First-principles data

Formula  Space group  System  Functional  Remark  Result
MgNScY2  P4/mmm  -  SevenNet-0 (machine-learned potential)  -  bulk modulus B 96 GPa
AgAlGeS2Se2  C2  -  HSE06 hybrid DFT  -  V/N 24.0 Å3/atom
Cs2K3NaH4F2  C2  +0.5% biaxial strain in the (001) plane  r2SCAN meta-GGA  -  d_max from Na to its first coordination shell 2.465 Å; lattice strain perpendicular to the (001) planes -0.482 %
CdCu2S2SnTe2  Fmm2  -  GGA-PBEsol  -  Debye temperature (elastic) 219.8 K
chalcopyrite MgN2Si  -  at 20 GPa  r2SCAN meta-GGA  -  V/N 9.6 Å3/atom
TiAu5  Cmmm  at 20 GPa  HSE06 hybrid DFT  -  lowest q = 0 optical phonon frequency ν_opt (minus sign if imaginary) 74.95 1/cm
Ba2CdO3  Immm  -  SCAN+rVV10  -  V/N 18.0 Å3/atom
AlGa3Rh4Y2  Amm2  -  HSE06 hybrid DFT  -  V/N 17.7 Å3/atom
MnP-type WP  Pnma  +4.5% biaxial strain in the (001) plane  r2SCAN meta-GGA  without LO-TO splitting  top zone-centre optical mode 406 1/cm
SrAl2O4  Pnma  -  MACE-MPA-0 (machine-learned potential)  -  lowest q = 0 optical phonon frequency ν_opt (minus sign if imaginary) 84.35 1/cm
Cu2HfZr3  P4/mmm  -  r2SCAN meta-GGA  -  theoretical band gap E_g 0.00 eV
tetradymite-type Bi2SeTe2  -  [11-20], [1-100] shear strain component = +5.4%  r2SCAN+D3(BJ)  -  lowest q = 0 optical phonon frequency ν_opt (minus sign if imaginary) 34.50 1/cm